First-principles data

I6SbSc, nanosheet / HSE06 / calculated band gap 3.06 eV
Ta5C2N3 [R-3m], at 8 GPa / WC / calculated band gap 0.00 eV
delafossite AlAuO2 [R-3m, #166], under 6 GPa pressure / PBE+D3 / calculated band gap 0.00 eV
BaGaLaO4 [I4mm, #107] / HSE06@PBE / calculated band gap 4.84 eV